Simulation summary

r²SCAN predicts that NbWO4 [Pmn21, orthorhombic] (sheared by +1.5% between the [100] and [001] axes) has a calculated bandgap energy of 0.00 eV.